Computed values

A Mo atom occupying a Si lattice site (Mo_Si) in 3C-silicon carbide (3C polytype, charge +1, spin 1/2, about D2d symmetry, nucleus: Si with 4 C at 1.87 to 1.90 Å, 3.13 Å from the atom with the most spin, mean of 8 alike) was studied in HSE06 hybrid DFT (remark: the isotropic part lacks core polarization), where its isotropic ²⁹Si hyperfine coupling a equals -37.1 MHz and its axial ²⁹Si hyperfine coupling b (A∥ = a + 2b) equals -2.75 MHz.
Within PBEsol on HSE06 geometries, the Se-Se pair (Se_Si–Se_Si) in c-silicon (charge +1, spin 1/2, about D3d symmetry, nucleus: Si with 4 Si at 2.35 to 2.36 Å, 3.86 Å from the atom with the most spin, mean of 6 alike) (remark: probably depends on the cell's size; sensitive to the k-mesh; the isotropic part lacks core polarization) is found to have an isotropic ²⁹Si hyperfine coupling a of -13.5 MHz and an axial ²⁹Si hyperfine coupling b (A∥ = a + 2b) of -0.30 MHz.